Simulation summary

Within RPBE ΔSCF on r2SCAN+rVV10 geometries, an N atom (bonded to N and O) of intact adsorbed N2O on clean Si-Co-Si trilayer-terminated CoSi$_2$(111) (areal coverage of 0.91 per square nanometer) (remark: its lab check passed, but had no case like this; at best metastable, as a reacted form is lower) is found to have a N 1s binding energy (referenced to the Fermi level, calibrated to one measured line) of 399.49 eV.

Within transition-state theory with Eckart tunneling on ωB97M-V//ωB97X-D3(BJ), the gas-phase oxidative addition of NH$_3$ to RhCl(CO) to form RhH(NH$_2$)Cl(CO) (remark: this method missed its lab check on rates; needs a change of spin, so may be far slower; may be far slower at low pressure) is found to have a log10 of the per-collision reaction probability for the singlet pathway at 100 °C in the high-pressure limit of -10.3, a log10 of the per-collision reaction probability for the singlet pathway at 200 °C in the high-pressure limit of -8.9, a log10 of the per-collision reaction probability for the singlet pathway at 300 °C in the high-pressure limit of -8.0 and a log10 of the per-collision reaction probability for the singlet pathway at 400 °C in the high-pressure limit of -7.3.

A Ga atom (bonded to 4 O; to 5 O without the defect; 2.85 Å from the defect) at an O vacancy (charge 0; the missing O was bonded to 2 In and 1 Ga; nearest metals In at 1.6 Å, In at 1.8 Å, Ga at 2.8 Å, In at 3.2 Å and In at 3.9 Å) in amorphous InGaZnO_x (In/Ga/Zn molar ratio 4/1/1) was studied in HSE06 on r2SCAN geometries (remark: such values missed their lab check; a learned potential made the glass; includes a lasting rearrangement of the glass), where its gallium-71 quadrupolar coupling C_Q equals 27.1 MHz.

A vacancy of O next to a vacancy of Zr in HfZrO4 in Pc (polar orthorhombic phase, Hf and Zr in alternate (001) planes, charge -2, on the O site with 2 Zr at 2.04 to 2.16 Å and 1 Hf at 2.13 Å, atom: Hf with 6 O at 2.00 to 2.16 Å, 2.3 Å from the defect) was studied in HSE06 ΔSCF on r2SCAN geometries (remark: such values missed their lab check, which had only other elements; the frozen core may make Hf's shifts 10 to 20% too large), where its Hf 4f BE shift vs. pristine crystal equals -0.01 eV.

the gas-phase reaction TiF4 + H2O → TiF3(OH) + HF was studied in CCSD(T)//PBE0-D3(BJ) (remark: not checked against measurements; the saddle lies below the separated products; the barrier from the reactants' complex may be much higher), where its ΔH‡ (298 K), one step, relative to separated reactants equals 29.7 kJ mol⁻¹.

polar orthorhombic (Pca21) Hf$_{0.5}$Zr$_{0.5}$O$_2$ with Lu on 6.25% of the cation sites and compensating vacancies on 1.56% of the O sites ((111) film, -2% biaxial strain, one Hf$_{15}$Zr$_{15}$Lu$_2$O$_{63}$ SQS) was studied in LDA (remark: not checked against measurements), where its computed band gap E$_g$ (counting any defect levels) equals 3.31 eV.

The $\mathrm{V_{Al}}$ defect in Pt$_2$Al$_3$ in P-3m1, no. 164 (Al 2d site) was studied in RPBE + defect scattering theory (remark: not checked against measurements), where its isotropic average of the dilute-limit defect resistivity per at.% equals 12.9 μΩ cm per at.%.

Within r2SCAN+rVV10//rev-vdW-DF2, IrF(ads) on H-precovered Ir(211) with an H areal density of 5.5 × 10^14 cm⁻² (in-plane cell area 1.09 nm²) (remark: the same calculation in rev-vdW-DF2 missed its lab check on clean surfaces) is found to have a ΔE$_f$ (vs. Ir(s), HF(g), H$_2$(g)) of 0.28 eV and a coverage-induced change in adsorption energy from the clean surface (positive if weaker) of 0.63 eV.